Simulation summary

| Compound | System | Theory | Remark | Preferred charge state in the p-type limit (Fermi level at the Si0.75Ge0.25 VBM) [e] | Equilibrium charge state with E_F at the conduction band edge of Si0.75Ge0.25 [e] |
|---|---|---|---|---|---|
| Si vacancy near the SiO2/Si0.75Ge0.25(001) interface (Si0.75Ge0.25 strained to Si) | z = 5.0 Å into Si0.75Ge0.25, with z = 0 at interface 1, site surrounded by 1 Ge and 3 Si nearest neighbours | r2SCAN | one site in one model; shallow levels aren't counted; a nearby site is lower; a lower state of another sort isn't counted | 0.00 | -2 |